Lu3Cu4Si4 (Immm) was studied in r2SCAN meta-GGA, where its width of the photon-energy range with indefinite permittivity equals 0.00 eV, its C*$_{ab}$ equals 3, its CIE L* equals 75, its CIELAB a* equals 3, its b* component in CIE L*a*b* color space equals 1 and its minimum principal-axis plasma energy ħω_p,min equals 2.55 eV. Ca4MgSn3 (I4/mcm) was studied in r²SCAN+rVV10, where its width of the photon-energy range with indefinite permittivity equals 0.00 eV, its C*$_{ab}$ equals 3, its CIE L* equals 74.3, its CIELAB a* equals 2, its b* component in CIE L*a*b* color space equals 1 and its minimum principal-axis plasma energy ħω_p,min equals 0.76 eV. rhombohedral N$_{3}$Y$_{4}$ (R-3m) was studied in r2SCAN meta-GGA, where its width of the photon-energy range with indefinite permittivity equals 0.09 eV, its C*$_{ab}$ equals 25, its CIE L* equals 55, its CIELAB a* equals 15, its b* component in CIE L*a*b* color space equals 20 and its minimum principal-axis plasma energy ħω_p,min equals 1.38 eV. Zr4N5 (C2/m) was studied in r2SCAN meta-GGA, where its width of the photon-energy range with indefinite permittivity equals 0.33 eV, its C*$_{ab}$ equals 17, its CIE L* equals 50, its CIELAB a* equals 7, its b* component in CIE L*a*b* color space equals -16 and its minimum principal-axis plasma energy ħω_p,min equals 1.75 eV. Within r2SCAN meta-GGA, orthorhombic SnYZr$_{2}$ (Cmcm) is found to have a width of the photon-energy range with indefinite permittivity of 0.00 eV, a C*$_{ab}$ of 5, a CIE L* of 77.5, a CIELAB a* of -3, a b* component in CIE L*a*b* color space of 4 and a minimum principal-axis plasma energy ħω_p,min of 0.98 eV. L21 Co$_{2}$GeTi was studied in r2SCAN meta-GGA, where its width of the photon-energy range with indefinite permittivity equals 0.00 eV, its C*$_{ab}$ equals 7, its CIE L* equals 78, its CIELAB a* equals -4, its b* component in CIE L*a*b* color space equals -6 and its minimum principal-axis plasma energy ħω_p,min equals 2.95 eV. Within r2SCAN meta-GGA, monoclinic Ca$_{2}$La$_{3}$N$_{4}$ (C2/m) is found to have a width of the photon-energy range with indefinite permittivity of 0.01 eV, a C*$_{ab}$ of 2, a CIE L* of 58, a CIELAB a* of 0.00, a b* component in CIE L*a*b* color space of 2 and a solar-weighted absorptance of a planar surface of 75 %. Within r2SCAN meta-GGA, cubic Pd$_{7}$Te (Fm-3m) is found to have a width of the photon-energy range with indefinite permittivity of 0.00 eV, a C*$_{ab}$ of 7, a CIE L* of 84, a CIELAB a* of -2, a b* component in CIE L*a*b* color space of 7 and a minimum principal-axis plasma energy ħω_p,min of 2.73 eV.